## Ga4Se3S (space group P3m1, trigonal), under biaxial strain of -3.6% in the (0001) plane, other dimensions fixed
PBE+D3(BJ) results
strain energy per atom: 26.63 meV atom⁻¹
mean in-plane stress σ∥ (positive = tensile): -5.222 GPa

## anatase TiO2 (space group I41/amd, tetragonal), shear strain of +3% between the [110] and [001] directions
DFT-PBEsol results
strain energy per atom: 1.477 meV atom⁻¹
τ: 1.391 GPa

## WN2 (space group P-6m2, hexagonal), [1-100] axis strained uniaxially by -1%
DFT-PBE results
strain energy per atom: 1.617 meV atom⁻¹
stress along the uniaxial loading direction (positive for tension): -5.151 GPa

## Ti2ZrMoSi4 (space group Pm), -2% uniaxial strain along [001]
DFT-PBE results
strain energy per atom: 3.205 meV atom⁻¹

## Bi2MnS4, isolated sheet, strained +0.5% along both in-plane axes
MACE-MPA-0 (machine-learned potential) results
strain energy per atom: 0.346 meV atom⁻¹
average in-plane stress σ2D (+ tensile, − compressive): 0.569 N/m

## ZrBaTe6 (space group Amm2, orthorhombic), -0.75% (001) biaxial strain
PBE+D3(BJ) results
strain energy per atom: 1.176 meV atom⁻¹
mean in-plane stress σ∥ (positive = tensile): -1.014 GPa

## InGaN2 (space group Cm), +3% uniaxial strain along [100], other dimensions held
GFN1-xTB (tight binding) results
strain energy per atom: 5.887 meV atom⁻¹
stress along the uniaxial loading direction (positive for tension): 4.116 GPa

## zinc-blende InAs (space group F-43m), -0.75% uniaxial strain along [111]
DFT-PBEsol results
strain energy per atom: 0.372 meV atom⁻¹
stress along the uniaxial loading direction (positive for tension): -0.604 GPa

## SiGe (space group Imm2, orthorhombic), -0.5% (010) biaxial strain
GFN1-xTB (tight binding) results
strain energy per atom: 0.537 meV atom⁻¹
mean in-plane stress σ∥ (positive = tensile): -0.742 GPa

## NaNbSeS (space group P-6m2), -0.75% uniaxial strain along [0001]
MACE-MPA-0 (machine-learned potential) results
strain energy per atom: 0.357 meV atom⁻¹
stress along the uniaxial loading direction (positive for tension): -0.784 GPa

## TiWC (space group Pna21, orthorhombic), +0.75% (001) biaxial strain
MACE-MPA-0 (machine-learned potential) results
strain energy per atom: 2.001 meV atom⁻¹
mean in-plane stress σ∥ (positive = tensile): 3.332 GPa

## LuSbPNF2 (space group Pm, monoclinic), +1.6% (010) biaxial strain
DFT-PBE results
strain energy per atom: 3.417 meV atom⁻¹
mean in-plane stress σ∥ (positive = tensile): 2.038 GPa

## cotunnite (PbCl2) (space group Pnma, orthorhombic), +3.6% (010) biaxial strain
DFT-PBE results
strain energy per atom: 3.122 meV atom⁻¹
mean in-plane stress σ∥ (positive = tensile): 0.548 GPa

## CaLi4B2O6 (space group Pnnm, orthorhombic), +3% (100) biaxial strain
PET-MAD-S 1.6 (machine-learned potential) results
strain energy per atom: 7.211 meV atom⁻¹
mean in-plane stress σ∥ (positive = tensile): 3.800 GPa

## ZrTi2N3 (space group I4/mmm), +1% biaxial strain in the (001) plane
PET-MAD-S 1.6 (machine-learned potential) results
strain energy per atom: 3.700 meV atom⁻¹
mean in-plane stress σ∥ (positive = tensile): 5.481 GPa

## MgSnSiGeN4 (space group Cm, monoclinic), -1% (001) biaxial strain
PET-OMAD-S (machine-learned potential) results
strain energy per atom: 1.952 meV atom⁻¹
mean in-plane stress σ∥ (positive = tensile): -2.538 GPa

## In2GeSiO7 (space group Cm, monoclinic), +0.75% (100) biaxial strain
MACE-MPA-0 (machine-learned potential) results
strain energy per atom: 0.864 meV atom⁻¹
mean in-plane stress σ∥ (positive = tensile): 1.417 GPa

## SnOS (space group P213), +3% uniaxial strain along [110]
rev-vdW-DF2 results
remark: doubtful: it includes the strain energy of another functional's geometry
strain energy per atom: 3.231 meV atom⁻¹

## Sc2InGaO6 (space group R3), +1% biaxial strain in the (0001) plane
DFT-PBEsol results
strain energy per atom: 2.282 meV atom⁻¹
mean in-plane stress σ∥ (positive = tensile): 3.443 GPa

## calcite-type InBO3, -1% (0001) biaxial strain
PET-MAD-S 1.6 (machine-learned potential) results
strain energy per atom: 2.093 meV atom⁻¹
mean in-plane stress σ∥ (positive = tensile): -3.217 GPa

## ReMoS2Te2 (space group Imm2, orthorhombic), +1.5% (001) biaxial strain
DFT-PBE results
strain energy per atom: 2.425 meV atom⁻¹
mean in-plane stress σ∥ (positive = tensile): 0.953 GPa

## NiPdCoFe (space group Pmmm, orthorhombic), shear strain of +1.2% between the [001] and [100] directions
EAM (force field) results
strain energy per atom: 0.462 meV atom⁻¹
τ: 1.001 GPa

## MgO2 (space group Pa-3, cubic), +1% (110) biaxial strain
PET-MAD-S 1.6 (machine-learned potential) results
strain energy per atom: 1.600 meV atom⁻¹
mean in-plane stress σ∥ (positive = tensile): 2.692 GPa

## ZrS2, isolated sheet, uniaxial ΔL/L0 = +2.4% along the in-plane direction orthogonal to a shortest lattice vector
DFT-PBEsol results
strain energy per atom: 4.923 meV atom⁻¹
uniaxial stress (tension positive): 1.751 N/m

## monoclinic Mo2HfO8 (space group C2/c, monoclinic), -2% (001) biaxial strain
DFT-PBEsol results
strain energy per atom: 7.549 meV atom⁻¹
mean in-plane stress σ∥ (positive = tensile): -4.617 GPa

## IrCoSi2 (space group P21), +2.4% uniaxial strain along [001], other dimensions held
MACE-MPA-0 (machine-learned potential) results
strain energy per atom: 7.091 meV atom⁻¹
stress along the uniaxial loading direction (positive for tension): 7.357 GPa

## matlockite (PbFCl) (space group P4/nmm), -2.25% biaxial strain in the (001) plane
DFT-PBEsol results
strain energy per atom: 5.448 meV atom⁻¹
mean in-plane stress σ∥ (positive = tensile): -1.883 GPa

## Ga-II (space group I-43d, cubic), +0.5% (111) biaxial strain
PET-OMAD-S (machine-learned potential) results
strain energy per atom: -0.880 meV atom⁻¹
mean in-plane stress σ∥ (positive = tensile): -0.266 GPa

## Ga2Cd3O6 (space group R3m, rhombohedral), [11-20] axis strained uniaxially by -3%
MACE-MPA-0 (machine-learned potential) results
strain energy per atom: 0.694 meV atom⁻¹
stress along the uniaxial loading direction (positive for tension): -0.506 GPa

## wurtzite GaN, +3% (0001) biaxial strain
GFN1-xTB (tight binding) results
strain energy per atom: 14.70 meV atom⁻¹
mean in-plane stress σ∥ (positive = tensile): 5.718 GPa

## GaScYN3 (space group P3m1, trigonal), +1.5% (0001) biaxial strain
PET-OMat-S+D3(BJ) (machine-learned potential) results
strain energy per atom: 6.787 meV atom⁻¹
mean in-plane stress σ∥ (positive = tensile): 5.977 GPa

## Al5GaAs6 (space group Pmm2, orthorhombic), +1.5% (001) biaxial strain
GFN1-xTB (tight binding) results
strain energy per atom: 2.285 meV atom⁻¹
mean in-plane stress σ∥ (positive = tensile): 1.089 GPa